First-principles data

Ti2MnSi2 in P4/mbm by GGA-PBE → magnetization M 0.3 μB per atom